When SmBS3 (Pna21) is calculated with r2SCAN, the ⟨V_Bader⟩(Sm) is 17.4 Å^3, the ⟨V_Bader⟩(B) is 4.0 Å^3 and the ⟨V_Bader⟩(S) is 26.0 Å^3.
We ran r2SCAN on the Ti-Pt-Cu-Au compound TiPtCuAu (I-4m2) and found that its ⟨V_Bader⟩(Ti) is 9.4 Å^3, its ⟨V_Bader⟩(Pt) is 19.4 Å^3, its ⟨V_Bader⟩(Cu) is 11.7 Å^3 and its ⟨V_Bader⟩(Au) is 18.7 Å^3.
We ran r2SCAN on YSb3O9 (Cmcm) and found that its ⟨V_Bader⟩(Y) is 14.5 Å^3, its ⟨V_Bader⟩(Sb) is 8.9 Å^3 and its ⟨V_Bader⟩(O) is 13.7 Å^3.
We ran r²SCAN+U on Pu2Br3F (C2/m) and found that its ⟨V_Bader⟩(Pu) is 23.8 Å^3, its ⟨V_Bader⟩(Br) is 36.2 Å^3 and its ⟨V_Bader⟩(F) is 12.9 Å^3.